Calculated properties

tert-butylacetylene dicobalt hexacarbonyl on bare Rh(111), coverage 1.01 per nm², intact
functional: r2SCAN+rVV10
remark: partly dissociated, with a bond stretched by over 18%; at best metastable, as a reacted form is lower in r2SCAN+rVV10
net Bader charge on the adsorbate: -0.75 e
work function change on adsorption: 0.15 eV